crystal  symmetry  method  remark  formation energy referenced to the R-3m phases of TeSe2 and WSe2 [meV per atom]
WTeSe4  P2/m  optB88-vdW  doubtful: the cell and its end members may not have kept one structure  72.78